Relaxed structures from a DFT study of Si on Al's site next to interstitial N in AlN (P63mc)

They can include metastable forms, forms that only their symmetry keeps from distorting, and reference structures, such as a clean host or a free molecule. Many lattices were held, and may come from another functional. Learned potentials proposed many of the starting structures, and made any amorphous part.

A supercell with the defect (35 Al, 37 N and 1 Si atoms, charge +1, net moment 1 μB), relaxed in r2SCAN:
73
Lattice="-7.7678 -2.6908 -4.9789 7.7678 2.6908 -4.9789 4.6607 -8.0725 4.9789" pbc="T T T"
N 1.577 -0.852 -8.054
N -1.543 -0.906 -8.048
Al 0.038 -1.707 -7.409
N -1.529 -4.473 -5.661
N 4.61 -4.56 -5.573
N -3.11 -1.766 -5.577
N 3.019 -1.805 -5.569
N 4.663 0.858 -5.576
N 1.56 -4.504 -5.539
N -0.024 -1.771 -5.539
Al -3.086 -3.571 -5.053
Al 1.562 -6.297 -4.962
Al 4.639 -6.326 -4.966
Al 0.001 -3.585 -5.014
Al 3.098 -3.597 -4.967
Al -1.572 -0.878 -4.959
Al 1.516 -0.883 -4.953
Al 6.205 1.755 -4.957
Al 4.511 -0.892 -4.943
N 6.582 -1.56 -4.804
N -1.549 -6.311 -3.16
N -3.127 -3.575 -3.154
N -4.61 -6.269 -3.07
N 1.554 -6.269 -3.054
N 4.653 -6.291 -3.07
N 7.779 -6.265 -3.085
N -0.014 -3.595 -3.09
N 3.098 -3.588 -3.067
N 6.203 -3.631 -3.074
N -1.551 -0.906 -3.053
N 1.538 -0.9 -3.055
N 4.609 -0.882 -3.065
N 7.972 -0.779 -3.041
Al -1.589 -4.512 -2.693
Al 6.256 -1.765 -2.686
Al -3.083 -7.195 -2.498
Al -0.008 -7.171 -2.509
Al 3.101 -7.176 -2.475
Al 6.226 -7.145 -2.478
Al -4.657 -4.472 -2.492
Al 1.54 -4.471 -2.504
Al 4.644 -4.5 -2.485
Al 7.781 -4.483 -2.487
Al -3.111 -1.806 -2.505
Al -0.002 -1.812 -2.498
Al 3.09 -1.8 -2.473
Al 4.655 0.909 -2.485
Al 9.416 -1.799 -2.429
N -1.938 -4.714 -0.861
N -1.549 -9.851 -0.593
N 3.084 -7.151 -0.575
N 6.211 -7.169 -0.58
N -0.02 -7.145 -0.6
N 4.662 -4.495 -0.602
N 7.792 -4.497 -0.601
N 10.871 -4.538 -0.579
N 3.115 -1.79 -0.586
N 1.546 -4.395 -0.543
N 0.071 -1.842 -0.541
Al 6.233 -3.589 -0.081
Al 0.004 -8.954 -0.003
Al -1.621 -6.42 0.029
Al 1.533 -6.261 0.02
Al 4.658 -6.277 0.008
Al 7.769 -6.278 -0.002
Al 3.187 -3.558 0.023
Al 1.618 -0.841 0.022
Si 0.295 -3.416 0.176
N 1.562 -6.258 1.908
N 4.657 -6.292 1.901
N 7.77 -6.273 1.895
Al 3.11 -7.185 2.499
Al 6.215 -7.172 2.486

A supercell with the defect (35 Al, 37 N and 1 Si atoms, charge +1, net moment 1 μB), relaxed in HSE06:
73
Lattice="-7.7678 -2.6908 -4.9789 7.7678 2.6908 -4.9789 4.6607 -8.0725 4.9789" pbc="T T T"
N 1.576 -0.852 -8.054
N -1.543 -0.906 -8.048
Al 0.038 -1.707 -7.41
N -1.529 -4.473 -5.661
N 4.609 -4.561 -5.573
N -3.11 -1.766 -5.577
N 3.017 -1.806 -5.57
N 4.662 0.858 -5.575
N 1.56 -4.504 -5.539
N -0.025 -1.771 -5.539
Al -3.086 -3.571 -5.052
Al 1.561 -6.297 -4.963
Al 4.638 -6.326 -4.966
Al 0 -3.585 -5.014
Al 3.097 -3.597 -4.968
Al -1.572 -0.878 -4.959
Al 1.515 -0.883 -4.953
Al 6.205 1.754 -4.957
Al 4.502 -0.89 -4.942
N 6.588 -1.56 -4.813
N -1.549 -6.311 -3.159
N -3.127 -3.575 -3.153
N -4.61 -6.269 -3.069
N 1.554 -6.268 -3.054
N 4.653 -6.291 -3.07
N 7.779 -6.265 -3.085
N -0.014 -3.595 -3.088
N 3.098 -3.588 -3.067
N 6.203 -3.63 -3.074
N -1.55 -0.907 -3.053
N 1.539 -0.901 -3.055
N 4.611 -0.884 -3.066
N 7.971 -0.779 -3.044
Al -1.59 -4.512 -2.691
Al 6.257 -1.765 -2.685
Al -3.083 -7.195 -2.498
Al -0.008 -7.171 -2.509
Al 3.101 -7.176 -2.475
Al 6.226 -7.145 -2.479
Al -4.658 -4.472 -2.493
Al 1.54 -4.471 -2.504
Al 4.644 -4.499 -2.485
Al 7.781 -4.483 -2.488
Al -3.112 -1.807 -2.505
Al -0.001 -1.812 -2.498
Al 3.091 -1.8 -2.473
Al 4.655 0.908 -2.485
Al 9.416 -1.799 -2.43
N -1.931 -4.709 -0.852
N -1.55 -9.851 -0.593
N 3.083 -7.151 -0.574
N 6.211 -7.169 -0.58
N -0.02 -7.145 -0.599
N 4.663 -4.494 -0.602
N 7.792 -4.496 -0.601
N 10.87 -4.539 -0.579
N 3.116 -1.789 -0.586
N 1.548 -4.394 -0.542
N 0.072 -1.842 -0.54
Al 6.233 -3.589 -0.08
Al 0.005 -8.955 -0.004
Al -1.623 -6.427 0.031
Al 1.533 -6.26 0.02
Al 4.657 -6.277 0.008
Al 7.768 -6.277 -0.002
Al 3.188 -3.558 0.023
Al 1.619 -0.841 0.021
Si 0.298 -3.415 0.175
N 1.562 -6.258 1.908
N 4.657 -6.292 1.901
N 7.77 -6.274 1.895
Al 3.109 -7.186 2.499
Al 6.215 -7.172 2.486

A supercell with the defect (35 Al, 37 N and 1 Si atoms, charge +1, net moment 1 μB), relaxed in PBEsol:
73
Lattice="-7.7678 -2.6908 -4.9789 7.7678 2.6908 -4.9789 4.6607 -8.0725 4.9789" pbc="T T T"
N 1.576 -0.852 -8.054
N -1.543 -0.907 -8.049
Al 0.037 -1.706 -7.408
N -1.528 -4.472 -5.666
N 4.609 -4.561 -5.573
N -3.111 -1.764 -5.577
N 3.015 -1.807 -5.571
N 4.663 0.856 -5.576
N 1.56 -4.505 -5.535
N -0.026 -1.771 -5.535
Al -3.086 -3.571 -5.058
Al 1.563 -6.299 -4.96
Al 4.638 -6.327 -4.966
Al 0.001 -3.584 -5.014
Al 3.099 -3.596 -4.967
Al -1.574 -0.877 -4.957
Al 1.514 -0.882 -4.951
Al 6.206 1.751 -4.959
Al 4.507 -0.892 -4.941
N 6.579 -1.565 -4.802
N -1.549 -6.312 -3.163
N -3.13 -3.575 -3.157
N -4.61 -6.269 -3.068
N 1.555 -6.269 -3.052
N 4.653 -6.291 -3.07
N 7.78 -6.264 -3.085
N -0.012 -3.594 -3.09
N 3.099 -3.588 -3.067
N 6.203 -3.631 -3.068
N -1.552 -0.906 -3.051
N 1.539 -0.899 -3.053
N 4.61 -0.883 -3.06
N 7.97 -0.78 -3.037
Al -1.588 -4.511 -2.697
Al 6.26 -1.762 -2.687
Al -3.081 -7.194 -2.498
Al -0.008 -7.17 -2.509
Al 3.102 -7.178 -2.475
Al 6.226 -7.144 -2.478
Al -4.658 -4.472 -2.493
Al 1.541 -4.472 -2.504
Al 4.643 -4.5 -2.485
Al 7.783 -4.483 -2.488
Al -3.112 -1.807 -2.505
Al -0.002 -1.811 -2.498
Al 3.089 -1.801 -2.472
Al 4.655 0.91 -2.486
Al 9.418 -1.801 -2.426
N -1.942 -4.713 -0.863
N -1.549 -9.849 -0.594
N 3.084 -7.151 -0.574
N 6.212 -7.169 -0.579
N -0.02 -7.142 -0.6
N 4.663 -4.496 -0.602
N 7.794 -4.497 -0.601
N 10.87 -4.54 -0.578
N 3.113 -1.791 -0.585
N 1.55 -4.397 -0.547
N 0.07 -1.839 -0.545
Al 6.234 -3.588 -0.086
Al 0.004 -8.952 -0.004
Al -1.621 -6.42 0.032
Al 1.533 -6.258 0.018
Al 4.658 -6.278 0.008
Al 7.77 -6.278 -0.003
Al 3.187 -3.56 0.024
Al 1.617 -0.84 0.021
Si 0.296 -3.417 0.176
N 1.562 -6.257 1.907
N 4.657 -6.292 1.902
N 7.77 -6.273 1.895
Al 3.109 -7.184 2.499
Al 6.216 -7.171 2.486

A supercell with the defect (35 Al, 37 N and 1 Si atoms, charge +1, net moment 1 μB), relaxed in RPBE:
73
Lattice="-7.7678 -2.6908 -4.9789 7.7678 2.6908 -4.9789 4.6607 -8.0725 4.9789" pbc="T T T"
N 1.576 -0.852 -8.053
N -1.543 -0.907 -8.049
Al 0.036 -1.705 -7.408
N -1.528 -4.472 -5.663
N 4.61 -4.561 -5.572
N -3.111 -1.763 -5.577
N 3.015 -1.806 -5.569
N 4.664 0.856 -5.576
N 1.56 -4.505 -5.535
N -0.026 -1.77 -5.535
Al -3.086 -3.57 -5.059
Al 1.564 -6.299 -4.96
Al 4.639 -6.328 -4.965
Al 0.002 -3.584 -5.014
Al 3.099 -3.596 -4.967
Al -1.574 -0.876 -4.956
Al 1.514 -0.881 -4.951
Al 6.206 1.752 -4.959
Al 4.508 -0.892 -4.94
N 6.579 -1.569 -4.808
N -1.547 -6.314 -3.165
N -3.131 -3.573 -3.159
N -4.609 -6.269 -3.067
N 1.556 -6.269 -3.051
N 4.652 -6.292 -3.069
N 7.78 -6.264 -3.085
N -0.011 -3.594 -3.09
N 3.099 -3.588 -3.067
N 6.203 -3.631 -3.064
N -1.551 -0.905 -3.051
N 1.539 -0.899 -3.053
N 4.61 -0.883 -3.058
N 7.968 -0.781 -3.035
Al -1.588 -4.51 -2.706
Al 6.259 -1.764 -2.681
Al -3.08 -7.194 -2.497
Al -0.007 -7.17 -2.509
Al 3.102 -7.178 -2.474
Al 6.226 -7.144 -2.478
Al -4.657 -4.471 -2.492
Al 1.541 -4.471 -2.505
Al 4.643 -4.501 -2.485
Al 7.784 -4.483 -2.487
Al -3.112 -1.807 -2.506
Al -0.002 -1.811 -2.498
Al 3.088 -1.801 -2.473
Al 4.655 0.91 -2.485
Al 9.419 -1.801 -2.426
N -1.948 -4.716 -0.876
N -1.549 -9.849 -0.593
N 3.084 -7.151 -0.573
N 6.212 -7.168 -0.579
N -0.02 -7.142 -0.6
N 4.662 -4.496 -0.602
N 7.796 -4.497 -0.601
N 10.871 -4.54 -0.578
N 3.113 -1.791 -0.586
N 1.551 -4.398 -0.547
N 0.069 -1.839 -0.545
Al 6.234 -3.589 -0.087
Al 0.004 -8.951 -0.004
Al -1.62 -6.418 0.035
Al 1.533 -6.259 0.018
Al 4.658 -6.277 0.009
Al 7.771 -6.279 -0.003
Al 3.187 -3.559 0.024
Al 1.617 -0.841 0.021
Si 0.296 -3.417 0.175
N 1.562 -6.257 1.907
N 4.657 -6.292 1.903
N 7.77 -6.273 1.896
Al 3.109 -7.184 2.499
Al 6.216 -7.171 2.486
